Compound, Symmetry, System, Functional, First-shell Cl bond distance (max.) [angstrom], Relative volume variation [%]
C4Cl4S3, "P-1, no. 2", at 4.5 GPa, r2SCAN+D3(BJ), 2.063, -18.05